{"compound": "SrThI6", "space_group": "C2/c", "method": "r2SCAN+rVV10", "number of electrons in occupied 6d states per Th atom": 2.3, "number of electrons in occupied 5f states per Th atom": 0.6, "DOS-weighted average of E − E_VBM over occupied Th 5f states [eV]": -0.74, "number of electrons in occupied 5p states per I atom": 5.4, "DOS-weighted average of E − E_VBM over occupied I 5p states [eV]": -1.14}
{"compound": "Ba2Cu2PtO6", "space_group": "Cm", "method": "r2SCAN+U", "number of electrons in occupied 2p states per O atom": 5.1, "DOS-weighted average of E − E_VBM over occupied O 2p states [eV]": -3.11}
{"compound": "HgPa2F9", "space_group": "P6/mmm", "method": "r2SCAN", "number of electrons in occupied 5d states per Hg atom": 10, "DOS-weighted average of E − E_VBM over occupied Hg 5d states [eV]": -4.53, "number of electrons in occupied 6d states per Pa atom": 1.2, "DOS-weighted average of E − E_VBM over occupied Pa 6d states [eV]": -7.08, "number of electrons in occupied 5f states per Pa atom": 1.4, "DOS-weighted average of E − E_VBM over occupied Pa 5f states [eV]": -4.07}
{"compound": "Sr2Pd4ZnSn3", "space_group": "P-4m2", "method": "r2SCAN", "number of electrons in occupied 5p states per Sn atom": 3.1, "tin 5p band centre (filled states only, Fermi level at zero) [eV]": -2.66}
{"compound": "Rb2AgHg", "space_group": "P2_1/m", "method": "r2SCAN", "number of electrons in occupied 4p states per Rb atom": 6.0, "rubidium 4p band centre (filled states only, Fermi level at zero) [eV]": -13.00, "number of electrons in occupied 4d states per Ag atom": 9.9, "silver 4d band centre (filled states only, Fermi level at zero) [eV]": -4.55, "number of electrons in occupied 5d states per Hg atom": 10, "mercury 5d band centre (filled states only, Fermi level at zero) [eV]": -7.71}
{"compound": "AuSn2P", "space_group": "R3m", "method": "r2SCAN", "number of electrons in occupied 5d states per Au atom": 9.7, "gold 5d band centre (filled states only, Fermi level at zero) [eV]": -4.65, "number of electrons in occupied 5s states per Sn atom": 1.6, "tin 5s band centre (filled states only, Fermi level at zero) [eV]": -6.74, "number of electrons in occupied 5p states per Sn atom": 2.3, "tin 5p band centre (filled states only, Fermi level at zero) [eV]": -3.99}
{"compound": "C18H18ClNO", "space_group": "P-1", "method": "r2SCAN+rVV10", "number of electrons in occupied 2p states per C atom": 2.8, "DOS-weighted average of E − E_VBM over occupied C 2p states [eV]": -4.89, "number of electrons in occupied 1s states per H atom": 0.7, "DOS-weighted average of E − E_VBM over occupied H 1s states [eV]": -5.69, "number of electrons in occupied 2p states per O atom": 4.7, "DOS-weighted average of E − E_VBM over occupied O 2p states [eV]": -3.08}
{"compound": "RbK4CuAs2", "space_group": "P6_3/mmc", "method": "r2SCAN+rVV10", "number of electrons in occupied 4s states per As atom": 1.8, "DOS-weighted average of E − E_VBM over occupied As 4s states [eV]": -9.29, "number of electrons in occupied 4p states per As atom": 4.7, "DOS-weighted average of E − E_VBM over occupied As 4p states [eV]": -1.04}